First-principles data

formula; space group; method; result
intermetallic CaPdAuGa2; P4/nmm; r²SCAN; "ε_2^inter(3 eV) 6.4; ε_2^inter(5 eV) 6.5"
intermetallic Sc4Pt2Zn3; P-3m1; r²SCAN; "scandium 3d occupation number per atom 2.0; centroid of the occupied Sc 3d PDOS (E_F = 0) -2.15 eV; platinum 5d occupation number per atom 9.0; centroid of the occupied Pt 5d PDOS (E_F = 0) -3.90 eV; zinc 3d occupation number per atom 9.9; centroid of the occupied Zn 3d PDOS (E_F = 0) -7.37 eV"
Sn3Bi2Sb6; R-3m; r2SCAN+rVV10; "elastic stiffness constant C11 86.2 GPa; elastic stiffness constant C12 18.8 GPa; elastic stiffness constant C13 27.5 GPa; elastic stiffness constant C33 48.0 GPa; elastic stiffness constant C44 32.7 GPa; elastic stiffness constant C14 -16.4 GPa"
intermetallic RbKEu2Bi2; P4mm; r2SCAN+rVV10; "absolute value of the nuclear quadrupole coupling constant of potassium 0.436 MHz; highest K NQR frequency 0.218 MHz; V_zz(Eu) 3.36 ×10²¹ V/m²; EFG asymmetry parameter η at the Eu site 0.03; absolute value of the nuclear quadrupole coupling constant of europium 73.4 MHz; highest Eu NQR frequency 22.0 MHz"
In2Ba3GeSi; Imm2; r²SCAN; "plasma energy ħω_p 2.06 eV; RMS Fermi velocity 3.81 ×10⁵ m/s; ρ·λ 46.6 ×10⁻¹⁶ Ω m²; plasma frequency along the direction where it is lowest 0.67 eV; maximum plasma frequency 2.86 eV; resistivity–mean free path product along the best axis 24.3 ×10⁻¹⁶ Ω m²"
C16H10N4O8Zn2; P21/c; HSE; calculated energy band gap 3.19 eV
AlCdSbSe; R3m; r2SCAN + spin-orbit coupling; "spin splitting of the valence band 0.00 meV; magnitude of the conduction-band spin splitting 0.00 meV; conduction-band spin-splitting coefficient α 0.11 eV Å"
intermetallic Ca5Ag2Al; I4/mcm; r²SCAN; ΔE_f -0.25 eV per atom
intermetallic La2YIn; I4/mmm; r²SCAN; ΔE_f -0.35 eV per atom
hafnium rhodium iridium arsenide (Hf2RhIrAs2); Pm; HSE; calculated energy band gap 0.56 eV
intermetallic Sr5MgGa4; P4/mmm; r²SCAN; "plasma energy ħω_p 4.46 eV; RMS Fermi velocity 6.32 ×10⁵ m/s; ρ·λ 16.4 ×10⁻¹⁶ Ω m²; plasma frequency along the direction where it is lowest 3.67 eV; maximum plasma frequency 4.81 eV; resistivity–mean free path product along the best axis 14.5 ×10⁻¹⁶ Ω m²"
BiGa2AlB4O12; C2; HSE; calculated energy band gap 5.42 eV
CoBaP2O7; P21/c; r2SCAN+U; "electron DOS effective mass 22 mₑ; CB effective density of states at 300 K 2.5e+21 cm^-3; energy of the next same-spin conduction band above the lowest conduction band 0.00 eV; hole effective mass 18 mₑ; valence-band density-of-states effective mass 9.1 mₑ; hole effective density of states (Nv) at 300 K 6.8e+20 cm^-3"
yttrium platinum phosphide (YPtP); P63/mmc; r²SCAN; "Y 4d PDOS at E_F (states/eV/Y atom) 0.51; Pt 5d PDOS at E_F (states/eV/Pt atom) 0.12; P 3p PDOS at E_F (states/eV/P atom) 0.13"
rubidium strontium thorium oxide (Rb2SrThO4); P2/m; r2SCAN shifted to the HSE06 gap; "refractive index at 589 nm at 37° to the c axis 1.79; refractive index along the b axis at 589 nm 1.84; 589 nm refractive index along an indicatrix axis inclined at 19° to a 1.86"
Sr4Th3UN8; R-3m; r²SCAN; "Sr 4d PDOS at E_F (states/eV/Sr atom) 0.44; Th 6d PDOS at E_F (states/eV/Th atom) 0.37; Th 5f PDOS at E_F (states/eV/Th atom) 0.072; U 6d PDOS at E_F (states/eV/U atom) 0.17; U 5f PDOS at E_F (states/eV/U atom) 1.50; N 2p PDOS at E_F (states/eV/N atom) 0.030"
AsS2; P-1; r2SCAN+rVV10; "average Bader volume per As atom 20.0 Å3; average Bader volume per S atom 26.0 Å3"
intermetallic NdZn3; Pnma; r²SCAN; ρ × λ (worst axis) 19.0 ×10⁻¹⁶ Ω m²
Mo2Ba3O6N2; R-3m; r²SCAN; incompressibility 75 GPa
lanthanum vanadium sulfide (LaVS3); Pnma; r²SCAN; "onset of opposite-spin states below the top of the valence band 0.19 eV; energy of the other spin channel's band edge above the conduction band minimum 0.10 eV"
C15H10Br2N2O2; P-1; r2SCAN+rVV10; "electron effective mass at 19° from [101] 8.1 mₑ; electron effective mass at 9° from [10−1] 15 mₑ"
potassium tin chloride (KSnCl3); R3c; r2SCAN+rVV10; "electron DOS effective mass 8.6 mₑ; CB effective density of states at 300 K 6.3e+20 cm^-3; energy separation to the next conduction band 0.00 eV; hole effective mass 1.8 mₑ; valence-band density-of-states effective mass 2.0 mₑ; hole effective density of states (Nv) at 300 K 6.9e+19 cm^-3"
lithium manganese neptunium oxide (Li2MnNpO6); P1; r2SCAN+U; "oxygen 2p occupation number per atom 4.7; band center ε_2p − E_VBM of occupied O states -2.78 eV"
CrGeS3; P21/m; r2SCAN+rVV10; "V_zz(Cr) 1.34 ×10²¹ V/m²; EFG asymmetry parameter η at the Cr site 0.16; absolute value of the nuclear quadrupole coupling constant of chromium 4.86 MHz; highest Cr NQR frequency 2.44 MHz; V_zz(Ge) -2.83 ×10²¹ V/m²; EFG asymmetry parameter η at the Ge site 0.50"